DFT results

Compound	Symmetry	System	Theory	Remark	Result
NbAl3	I4/mmm, no. 139	solute Ti atoms, Δμi ≤ 0 and vacancy E_f ≥ 0 as the only bounds on the rich limits, no limits from other compounds	PBEsol on r2SCAN geometries	the same calculation in r2SCAN missed its lab check; this route is in doubt	equilibrium activation energy of diffusion by Al vacancies, from its most stable site (Nb-rich) 2.78 eV; equilibrium activation energy of diffusion by Al vacancies, from its most stable site (Al-rich) 5.43 eV
CuAl2	I4/mcm, no. 140	solute Ca atoms, Δμi ≤ 0 and vacancy E_f ≥ 0 as the only bounds on the rich limits, no limits from other compounds	optB86b-vdW on r2SCAN geometries	the same calculation in r2SCAN missed its lab check; this route is in doubt	equilibrium activation energy of diffusion by Al vacancies, from its most stable site (Cu-rich) 1.59 eV; equilibrium activation energy of diffusion by Al vacancies, from its most stable site (Al-rich) 1.83 eV
RhAl	Pm-3m, no. 221	solute Ta atoms, Δμi ≤ 0 and vacancy E_f ≥ 0 as the only bounds on the rich limits, no limits from other compounds	optB86b-vdW on r2SCAN geometries	the same calculation in r2SCAN missed its lab check; may not be converged with the cell's size; this route is in doubt	equilibrium activation energy of diffusion by Al vacancies, from its most stable site (Rh-rich) 3.05 eV; equilibrium activation energy of diffusion by Al vacancies, from its most stable site (Al-rich) 4.89 eV
AuAl2	Fm-3m, no. 225	solute Ga atoms, Δμi ≤ 0 and vacancy E_f ≥ 0 as the only bounds on the rich limits, no limits from other compounds	RPBE on r2SCAN geometries	the same calculation in r2SCAN missed its lab check	equilibrium activation energy of diffusion by Al vacancies, from its most stable site (Au-rich) 1.64 eV; equilibrium activation energy of diffusion by Al vacancies, from its most stable site (Al-rich) 2.42 eV